First-principles data

copper magnesium platinum oxide CuMgPtO4 in Imma by r2SCAN+U => enthalpy of formation -1.42 eV per atom